* Ni3Al (trinickel aluminide) [Pm-3m], one P atom captured by the Al monovacancy, P coordinated by 12 Ni: PBEsol on rescaled r²SCAN geometries (remark: not checked against measurements; run without spin, though r2SCAN would give the crystal moments) interstitial P–vacancy binding energy without zero-point correction (positive = attractive) 3.90 eV, trapping energy of interstitial phosphorus at the vacancy (positive if trapping is favourable, including r2SCAN zero-point energy) 3.97 eV
* amorphous Ga2O3, O atom (bonded to 3 Ga at 1.81 to 2.05 Å) (the lower in coupling of 2 such), defect-free, quenched sample 8: HSE06 on r²SCAN geometries (remark: such values missed their lab check; a learned potential made the glass) nuclear quadrupole coupling constant C_Q of ¹⁷O 5.09 MHz
* bare RuAl(110), ordered monolayer of the amine C10H6F17N (R-NH2 → RNH2*, R = 1H,1H,2H,2H-perfluorodecyl), 2.66 molecules per nm², 1 per cell: rev-vdW-DF2 (remark: not checked against measurements; r2SCAN+rVV10's magnetism here may be an artefact) grafting energy per molecule from the vapour onto the ungrafted surface (favourable when negative) -1.77 eV, monolayer formation energy per unit area from the uncoated surface and the gas (negative if favourable) -4.7 eV/nm², φ (uncoated substrate) 4.94 eV
* anatase titanium dioxide, H_i–Y_Ti pair, charge 0, C1 but nearly Cs symmetry, local vibrational mode: the highest of 2, mainly a stretch of O-H: r2SCAN harmonic frequency ω 3635 1/cm, ω_harm (defect H → D) 2643 1/cm, harmonic wavenumber after ¹⁶O → ¹⁸O isotopic substitution of one oxygen atom 0.97 Å from the defect's hydrogen 3624 1/cm
* CdTe (cadmium telluride), Ru_i center: DD-RSH-CAM (remark: a lower state may be missing; spin-orbit coupling matters here, and is left out; less sure for a partly filled d or f shell; this method missed its lab check) (+/2+) level relative to the valence band maximum 0.43 eV, (+/2+) level's depth below the conduction band minimum 1.54 eV, (0/+) level relative to the valence band maximum 1.71 eV, donor ionization energy (0/+) 0.25 eV
* adsorbed SiH3Cl on the silicon-terminated (10-12) surface of NbSi2 already bearing 7.8 CH3 per square nanometer, surface cell area 1.53 nm²: r²SCAN+rVV10//rev-vdW-DF2 (remark: the same calculation in rev-vdW-DF2 missed its lab check on clean surfaces; the surface itself rearranges; the layer rearranges into a higher form than its reference, and a lower one may exist; may include a further rebuilding of the surface) surface binding energy of the adsorbate, Eb (negative if bound) -0.44 eV
* 4H-silicon carbide [P6_3mc], F_C–Al_Si pair, 4H polytype, charge +2, on the C site with 4 Si at 1.89 Å and the Si site with 4 C at 1.89 to 1.90 Å, atom: Al with 3 C at 1.92 to 1.93 Å and 1 F at 2.02 Å, part of the defect: r²SCAN ΔSCF (remark: such values missed their lab check, which had only other elements) Al 2p BE shift referenced to the aluminum-on-silicon defect with charge -1 2.28 eV, initial-state Al 2p binding-energy shift with respect to the Al_Si defect with charge -1 2.13 eV, final-state contribution to the Al 2p core-level shift relative to Al on the Si site in charge state -1 0.15 eV
* V_SiH_2 complex near the SiO2/Si0.75Ge0.25(001) interface with the Si0.75Ge0.25 strained to Si, 3.5 Å deep in Si0.75Ge0.25, measured from interface 1: r2SCAN (remark: one site in one model; a nearby site is lower; a lower state of another sort isn't counted; includes a wider rearrangement of the stack; not checked against measurements) total energy gain from adding 2 free H atoms, charge state 0 throughout 6.13 eV, total energy gain from adding 2 free H atoms, charge state -1 throughout 6.01 eV, energy gained on binding 2 isolated hydrogen atoms, Fermi level at the VBM of Si0.75Ge0.25 6.13 eV, energy gained on binding 2 isolated hydrogen atoms, Fermi level at mid-gap of Si0.75Ge0.25 6.08 eV